Computed values

1. CaCsPO<sub>4</sub> (P6<sub>3</sub>, no. 173): r2SCAN+rVV10 magnetic moment per atom 0.00 μ_B/atom
2. Zr<sub>2</sub>CuTlSe<sub>4</sub> (R3m, no. 160): DFT (r2SCAN) magnetic moment per atom 0.00 μ_B/atom
3. ScTe<sub>5</sub> (Fmm2, no. 42): r2SCAN+rVV10 magnetic moment per atom 0.00 μ_B/atom
4. Cu<sub>2</sub>LuLa (Fm-3m, no. 225): DFT (r2SCAN) magnetic moment per atom 0.00 μ_B/atom